DFT results

the reaction Al(CH3CH(CH2)CH3)Cl2* → Al(CH3CH(CH2)CH3)Cl* + Cl* on Al/Ru-terminated RuAl(110) was studied in rev-vdW-DF2, where its Al-Cl distance in the transition state (breaking bond) equals 2.69 Å, its magnitude of the transition state's imaginary frequency (rigid slab) equals 101 cm-1, its net Bader charge on the adsorbate in the transition state equals -0.05 e and its zero-point correction to the forward barrier equals -0.01 eV.
Within rev-vdW-DF2, Al(CH$_{3}$)$_{2}$Cl* → Al(CH$_{3}$)$_{2}$* + Cl* on Al$_{3}$Sc(111) (Al/Sc-terminated) with 2.5 nm⁻² of preadsorbed N,N'-dimethylacetamidinate (2.03 nm² cell, Me-amd: N,N'-dimethylacetamidinate) is found to have a Al-Cl distance in the transition state (breaking bond) of 2.92 Å, a magnitude of the transition state's imaginary frequency (rigid slab) of 54 cm-1, a net Bader charge on the adsorbate in the transition state of -0.42 e and a zero-point correction to the forward barrier of 0.00 eV.